First-principles data

r2SCAN+rVV10 run on wurtzite AlN co-doped with Ca (8.33% of cation sites) and Ti (8.33% of cation sites), uniform switching path through layered-hexagonal, (0001) film, ε_biax = +2%, one quasirandom Al₄₀Ca₄Ti₄N₄₈ cell (remark: not checked against measurements) finished: switching barrier = 232.7 meV per formula unit, energy of the reversed state relative to the start, with the dopants left in place = 15.3 meV per formula unit, spontaneous polarization (half the charge switched along c) = 116.7 μC/cm²